## LaY3In4S12 (space group Pm, monoclinic)
DFT-PBEsol results
remark: doubtful: the cell and its end members may not have kept one structure
ΔE_mix vs. Pnma YInS3 and Pnma LaInS3: 1.870 meV atom⁻¹